hexagonal InNi₂Mg (P6₃/mmc, #194) / HSEsol / computed bandgap energy: 0.00 eV
hexagonal SnRhZr (P6̄2c, #190), Pb incorporated on the Sn sublattice, 1 in 12 / optB88-vdW / N(E) within ~0.4 eV of EF: 0.425 states/eV per atom
(110) tetragonal Pd₈Fe surface (I4/mmm, #139), 11.6 Å film / r2SCAN+rVV10 / vacuum work function: 4.97 eV
monoclinic Sn₄Si₄CGe₇ (Cm, #8) / DFT (r2SCAN) / unit-cell edge length a: 27.36 angstrom / b-axis lattice constant: 4.001 angstrom / c lattice constant: 6.970 angstrom / lattice angle β of the conventional cell: 104.6 deg
cubic Au₃In (Fm3̄m, #225) / DFT (r2SCAN) (remark: doubtful: the cell and its end members may not have kept one structure) / alloy formation energy referenced to the Im3̄m phases of gold and indium: -123.5 meV atom⁻¹
LiBa2AlS4 (P21/m) / DFT (r2SCAN) / computed widest DOS gap near the Fermi level EF: 2.677 eV / computed E_LUMO − E_HOMO: 2.677 eV
(100) monoclinic Pt₇Rh₃ surface (C2/m, #12), 20.6 Å film / HISS (remark: doubtful: it includes the strain energy of another functional's geometry) / surface formation energy: 2.05 J m-2
Bi2Te2S (C2/m) / PET-OMAD-S+D3(BJ) (machine-learned potential) / shear modulus (VRH average): 23.57 GPa / E_VRH: 60.32 GPa / ν (Hill average): 0.280
tetragonal SnRu₂U₂ (P4/mbm, #127) / PBEsol+SOC / computed bandgap energy: 0.00 eV
trigonal Ga₂ZnPd₂Y (P3̄m1, #164) / r2SCAN+SOC (remark: doubtful: it includes the strain energy of another functional's geometry) / E_form: -0.72 eV per atom
TiTa3Nb2C3 (P3m1), neutral C vacancy (site 3 of 3), 36-atom cell / hybrid DFT (HSE06) / N(E) within ~0.4 eV of EF: 0.333 states/eV per atom
(010) orthorhombic PdTa₅ surface (Cmmm, #65), 13.5 Å film / DFT-PBEsol / N(E) within ~0.2 eV of EF: 1.086 states/eV per atom